Computed values

the reactant complex of the gas-phase ligand exchange WOF4 + AlH3 → WH(O)F3 + AlH2F, singlet / ωB97X-D3(BJ) / W-F distance (bond that the reaction breaks): 1.84 Å / W-F Mayer bond order (bond that the reaction breaks): 1.08 / Al-H distance (bond that the reaction breaks): 1.80 Å / Al-H Mayer bond order (bond that the reaction breaks): 0.35 / W-H distance (bond that the reaction forms): 1.86 Å / W-H Mayer bond order (bond that the reaction forms): 0.59
gaseous WF2(OH)⁻, triplet, anion of: difluoro(hydroxo)tungsten / ωB97X-D3(BJ) / W-F distance (center to ligand): 1.918 Å / W-O distance: 1.921 Å / F-W-F angle: 121 degrees / F-W-O angle: 120 degrees
homogeneous gas reaction WF6 + SiCl3 → WF5 + SiCl3F (abstraction route) / ωB97X-D3(BJ) / W-F distance (reacting bond in the first reactant): 1.84 Å / W-F Mayer bond order (reacting bond in the first reactant): 1.09 / Hirshfeld charge on the W in the first reactant: 0.99 e
gas-phase reaction WF6 + cyclo[NHSiH2NHSiH2] → W(cyclo[NSiH2NHSiH2])F5 + HF, second reactant: a molecular model of a silazane ring of two Si; surface modeled: silicon nitride / ωB97X-D3(BJ) / W-F distance (reacting bond in the first reactant): 1.84 Å / W-F Mayer bond order (reacting bond in the first reactant): 1.09 / Hirshfeld charge on the W in the first reactant: 0.99 e
gaseous WF4, name: tungsten tetrafluoride / ωB97X-D3(BJ) / W-F distance (center to ligand): 1.831 Å / smallest F-W-F angle: 91 degrees / largest F-W-F angle: 162 degrees
the gas-phase protolysis WF6 + H2O2 → W(OOH)F5 + HF / ωB97X-D3(BJ) / W-F distance (reacting bond in the first reactant): 1.84 Å / W-F Mayer bond order (reacting bond in the first reactant): 1.09 / Hirshfeld charge on the W in the first reactant: 0.99 e / H-O distance (reacting bond in the second reactant): 0.97 Å / H-O Mayer bond order (reacting bond in the second reactant): 0.98
gas-phase reaction WCl5 + SiF(OSiH3)3 → WCl4F + SiCl(OSiH3)3, second reactant: a molecular model of a fluoride; surface modeled: silica / ωB97X-D3(BJ) / W-F distance (new bond in the first product): 1.82 Å / W-F Mayer bond order (new bond in the first product): 1.09 / Hirshfeld charge on the W in the first product: 0.61 e / Si-Cl distance (new bond in the second product): 2.06 Å / Si-Cl Mayer bond order (new bond in the second product): 1.12 / Hirshfeld charge on the Si at the reaction site in the second product: 0.57 e
gas-phase reaction WF6 + Si(OSiH3)3 → WF5 + SiF(OSiH3)3, second reactant: a molecular model of an E′ centre, which is a threefold Si with an unpaired electron; surface modeled: silica / ωB97X-D3(BJ) / W-F distance (reacting bond in the first reactant): 1.84 Å / W-F Mayer bond order (reacting bond in the first reactant): 1.09 / Hirshfeld charge on the W in the first reactant: 0.99 e
the gas-phase reaction WF6 + cyclo[OSiH2OSiH2OSiH2OSiH2] → W(OSiH2OSiH2OSiH2OSiH2F)F5, second reactant: a molecular model of a siloxane ring of four Si; surface modeled: silica / ωB97X-D3(BJ) / W-F distance (reacting bond in the first reactant): 1.84 Å / W-F Mayer bond order (reacting bond in the first reactant): 1.09 / Hirshfeld charge on the W in the first reactant: 0.99 e / Si-O distance (reacting bond in the second reactant): 1.63 Å / Si-O Mayer bond order (reacting bond in the second reactant): 1.12 / Hirshfeld charge on the Si at the reaction site in the second reactant: 0.5 e
reactant complex (RC) for the abstraction WF6(g) + SiCl3(g) → WF5(g) + SiCl3F(g), multiplicity = 2 / ωB97X-D3(BJ) / W-F distance (bond that the reaction breaks): 1.84 Å / W-F Mayer bond order (bond that the reaction breaks): 1.05 / Si-F distance (bond that the reaction forms): 3.25 Å / Si-F Mayer bond order (bond that the reaction forms): 0.00
reaction WF6(g) + SiH3N(CH3)2(g) → W(N(CH3)2)F5(g) + SiH3F(g) (ligand exchange) / ωB97X-D3(BJ) / W-F distance (reacting bond in the first reactant): 1.84 Å / W-F Mayer bond order (reacting bond in the first reactant): 1.09 / Hirshfeld charge on the W in the first reactant: 0.99 e / Si-N distance (reacting bond in the second reactant): 1.72 Å / Si-N Mayer bond order (reacting bond in the second reactant): 1.11 / Hirshfeld charge on the Si in the second reactant: 0.34 e
complex between the products WOClF3 and HF of the gas-phase WOF4 + HCl protolysis, multiplicity: singlet / ωB97X-D3(BJ) / W-F distance (bond that the reaction breaks): 2.50 Å / W-F Mayer bond order (bond that the reaction breaks): 0.17 / H-Cl distance (bond that the reaction breaks): 2.60 Å / H-Cl Mayer bond order (bond that the reaction breaks): 0.03 / W-Cl distance (bond that the reaction forms): 2.31 Å / W-Cl Mayer bond order (bond that the reaction forms): 1.02
an intermediate of the gas-phase ligand exchange WF6 + AlCl3 → WClF5 + AlCl2F, singlet, with both the old and the new bonds / ωB97X-D3(BJ) / W-F distance (bond that the reaction breaks): 2.12 Å / W-F Mayer bond order (bond that the reaction breaks): 0.42 / Al-Cl distance (bond that the reaction breaks): 2.22 Å / Al-Cl Mayer bond order (bond that the reaction breaks): 0.74 / W-Cl distance (bond that the reaction forms): 2.60 Å / W-Cl Mayer bond order (bond that the reaction forms): 0.56
gas-phase reaction WF6 + SiH3OSiOSiH3 → W(SiF(OSiH3)2)F5, second reactant: a molecular model of a twofold Si, which is a silylene; surface modeled: silica / ωB97X-D3(BJ) / W-F distance (reacting bond in the first reactant): 1.84 Å / W-F Mayer bond order (reacting bond in the first reactant): 1.09 / Hirshfeld charge on the W in the first reactant: 0.99 e
gas-phase reaction WF6 + SiCl(OSiH3)3 → WClF5 + SiF(OSiH3)3, second reactant: a molecular model of a chloride; surface modeled: silica / ωB97X-D3(BJ) / W-F distance (reacting bond in the first reactant): 1.84 Å / W-F Mayer bond order (reacting bond in the first reactant): 1.09 / Hirshfeld charge on the W in the first reactant: 0.99 e / Si-Cl distance (reacting bond in the second reactant): 2.06 Å / Si-Cl Mayer bond order (reacting bond in the second reactant): 1.12 / Hirshfeld charge on the Si at the reaction site in the second reactant: 0.57 e
gas-phase reaction WF6 + Si(OH)2(OSiH3)2 → W(OSi(OH)(OSiH3)2)F5 + HF, second reactant: a molecular model of a geminal silanol; surface modeled: silica / ωB97X-D3(BJ) / W-F distance (reacting bond in the first reactant): 1.84 Å / W-F Mayer bond order (reacting bond in the first reactant): 1.09 / Hirshfeld charge on the W in the first reactant: 0.99 e / H-O distance (reacting bond in the second reactant): 0.96 Å / H-O Mayer bond order (reacting bond in the second reactant): 0.93
gaseous WF6(CO) / PBE0-D3(BJ) / W-F distance (centre to ligand): 1.833 Å / W-C distance (centre to ligand): 4.109 Å / intrinsic atomic orbital charge on the central W: 2.48 e / Bader charge on the central W: 3.57 e
the gas-phase silylation WOF4 + SiH4 → WO(SiH3)F3 + HF / ωB97X-D3(BJ) / W-F distance (reacting bond in the first reactant): 1.85 Å / W-F Mayer bond order (reacting bond in the first reactant): 1.02 / Hirshfeld charge on the W in the first reactant: 1.01 e / H-Si distance (reacting bond in the second reactant): 1.48 Å / H-Si Mayer bond order (reacting bond in the second reactant): 0.96
entrance-channel complex of the gas-phase WF6 + AlH3 → WHF5 + AlH2F exchange reaction, multiplicity: singlet / ωB97X-D3(BJ) / W-F distance (bond that the reaction breaks): 1.89 Å / W-F Mayer bond order (bond that the reaction breaks): 0.82 / Al-H distance (bond that the reaction breaks): 1.59 Å / Al-H Mayer bond order (bond that the reaction breaks): 0.94 / W-H distance (bond that the reaction forms): 3.74 Å / W-H Mayer bond order (bond that the reaction forms): 0.00
WHF5···BH2F product complex formed by gas-phase ligand exchange between WF6 and BH3, multiplicity: singlet / ωB97X-D3(BJ) / W-F distance (bond that the reaction breaks): 3.35 Å / W-F Mayer bond order (bond that the reaction breaks): 0.03 / B-H distance (bond that the reaction breaks): 1.33 Å / B-H Mayer bond order (bond that the reaction breaks): 0.47 / W-H distance (bond that the reaction forms): 1.86 Å / W-H Mayer bond order (bond that the reaction forms): 0.46
transition-state structure for vapor-phase formation of W(OSiH2OSiH2OH)F5 and HF from WF6 and HOSiH2OSiH2OH, singlet path; second reactant: a molecular model of a pair of neighbouring silanols; surface modeled: silica / ωB97X-D3(BJ) / W-F distance (breaking bond): 2.21 Å / W-F Mayer bond order (breaking bond): 0.47 / H-O distance (breaking bond): 1.28 Å / H-O Mayer bond order (breaking bond): 0.33 / W-O distance (forming bond): 2.00 Å / W-O Mayer bond order (forming bond): 0.82
the reactant complex of the gas-phase protolysis WOF4 + N2H4 → WO(NH2NH)F3 + HF, singlet / ωB97X-D3(BJ) / W-F distance (bond that the reaction breaks): 1.87 Å / W-F Mayer bond order (bond that the reaction breaks): 0.96 / H-N distance (bond that the reaction breaks): 1.02 Å / H-N Mayer bond order (bond that the reaction breaks): 0.98 / W-N distance (bond that the reaction forms): 2.38 Å / W-N Mayer bond order (bond that the reaction forms): 0.38
the transition state of the gas-phase ligand exchange WF6 + SiH(CH3)3 → WHF5 + SiF(CH3)3, singlet path / ωB97X-D3(BJ) / W-F distance (breaking bond): 2.05 Å / W-F Mayer bond order (breaking bond): 0.56 / Si-H distance (breaking bond): 1.72 Å / Si-H Mayer bond order (breaking bond): 0.35 / W-H distance (forming bond): 1.77 Å / W-H Mayer bond order (forming bond): 0.57
gaseous WFCl3, name: trichlorofluorotungsten / ωB97X-D3(BJ) / W-F distance: 1.855 Å / W-Cl distance (center to ligand): 2.249 Å / Cl-W-Cl angle: 106 degrees / Cl-W-F angle: 113 degrees
the product complex of the gas-phase ligand exchange WOF4 + AlH3 → WH(O)F3 + AlH2F, singlet / ωB97X-V / W-F distance (bond that the reaction breaks): 2.23 Å / W-F Mayer bond order (bond that the reaction breaks): 0.27 / Al-H distance (bond that the reaction breaks): 4.19 Å / Al-H Mayer bond order (bond that the reaction breaks): 0.00 / W-H distance (bond that the reaction forms): 1.70 Å / W-H Mayer bond order (bond that the reaction forms): 0.97
gas-phase reaction WF6 + cyclo[OSiH2OSiH2OSiH2] → W(OSiH2OSiH2OSiH2F)F5, second reactant: a molecular model of a siloxane ring of three Si; surface modeled: silica / ωB97X-D3(BJ) / W-F distance (broken bond, in the product): 3.67 Å / W-F Mayer bond order (broken bond, in the product): 0.00 / W-O distance (new bond in the product): 1.82 Å / W-O Mayer bond order (new bond in the product): 1.27 / Si-F distance (new bond in the product): 1.61 Å / Si-F Mayer bond order (new bond in the product): 1.05
gas-phase reaction WF6 + Si(NH2)3 → WF5 + SiF(NH2)3, second reactant: a molecular model of a K centre, which is a threefold Si with an unpaired electron; surface modeled: silicon nitride / ωB97X-D3(BJ) / W-F distance (reacting bond in the first reactant): 1.84 Å / W-F Mayer bond order (reacting bond in the first reactant): 1.09 / Hirshfeld charge on the W in the first reactant: 0.99 e
gaseous WF3⁻, triplet, anion of: tungsten trifluoride / ωB97X-D3(BJ) / W-F distance (center to ligand): 1.907 Å / F-W-F angle: 120 degrees
gaseous WF2 / PBE0-D3(BJ) (remark: spin-orbit coupling is treated only roughly; a ground state's spin is unsure) / W-F distance (centre to ligand): 1.815 Å / intrinsic atomic orbital charge on the central W: 0.85 e / Bader charge on the central W: 1.33 e
first-order saddle point for formation of WOF3 and HF from WOF4 and atomic H via gas-phase abstraction, via the spin-doublet route / ωB97X-D3(BJ) / W-F distance (breaking bond): 1.94 Å / W-F Mayer bond order (breaking bond): 0.74 / H-F distance (forming bond): 1.37 Å / H-F Mayer bond order (forming bond): 0.21